When the (11-20) surface of Ti2SnN [P63/mmc] (4.7 Å film) is calculated with r2SCAN+SOC (remark: doubtful: it includes the strain energy of another functional's geometry), the surface energy is 1.6 J/m2.
When a neutral Se vacancy defect in MgCdSeTe [Cc] (32-atom cell, from the pure elements) is calculated with PET-OMat-S (machine-learned potential), the formation energy is 3.1 eV.
When a neutral Cu interstitial in IrCoPbO6 [P312] (27-atom cell) is calculated with vdW-DF2, the spin polarisation near the Fermi level is -7.24 %, the net spin moment of the cell is 3.109 μB and the largest spin moment on one atom is 0.399 μB.
When GeBiSbTe4 [P2] is calculated with vdW-DF3-opt2, the calculated gap between filled and empty levels is 0.000 eV.
We ran PET-OMAD-S (machine-learned potential) on a neutral Cr interstitial in Cr [Im-3m] (32-atom cell, from the pure elements) and found that its formation energy is 6.4 eV.
When CaMgTe2O8 [P-3m1] is calculated with HSE06, the calculated band gap is 4.0 eV.
We ran MS1 on ScHf4N5 [R-3m] and found that its density of states within about 0.4 eV of the Fermi level is 0.256 states/eV per atom.
When a neutral Si vacancy defect in SrCaZn2Si2 [P-3m1] (24-atom cell, from the pure elements) is calculated with PBEsol, the formation energy is 2.0 eV.